DFT results

We ran DFT-PBEsol on Ge5S2Te3 (space group Cm) and found that its lattice constant a is 7.165 Å, its lattice constant b is 4.016 Å and its lattice constant c is 16.33 Å.

We ran DFT-PBE on Li2TaNbO6 (space group R3) and found that its shear modulus (Hill average) is 67.52 GPa, its Young's modulus (Hill average) is 168.5 GPa, its energy of mixing from LiNbO3 and LiTaO3 in the R3c structure is 2.111 meV/atom, its Poisson's ratio (Hill average) is 0.248, its longitudinal speed of sound in a polycrystal is 5.857 km/s and its transverse speed of sound in a polycrystal is 3.392 km/s.

We ran DFT-PBEsol on HfN2O2W (space group C2/m) and found that its mean distance from Hf to its 6 nearest neighbours is 2.141 Å.

We ran HSE06@PBE on Be2BrCl3 (space group Cm) and found that its calculated band gap is 7.3 eV.

When the (100) surface of Si2CGe (space group Pmn21) (10.0 Å film) is calculated with DFT-PBEsol (remark: doubtful: it includes the strain energy of another functional's geometry), the surface energy is 0.7 J/m2.

We ran DFT-PBEsol on the (001) Mg2Zn surface (space group C2/m) (21.3 Å thick) (remark: doubtful: the k-mesh, or the interpolation on it, may be too coarse) and found that its density of states within about 0.2 eV of the Fermi level is 0.386 states/eV per atom.

We ran HSE06@PBE on the (10-11) surface of lonsdaleite (C) (space group P63/mmc) (4.8 Å film, hydrogen-capped) and found that its calculated band gap is 3.9 eV. In the lab, bulk C (diamond, Fd-3m) shows a band gap of 5.3 eV (0 K).

When the (001) surface of MnP-type PdSi (space group Pnma) (12.2 Å film) is calculated with DFT-PBE (remark: doubtful: it includes the strain energy of another functional's geometry), the surface energy is 1.6 J/m2.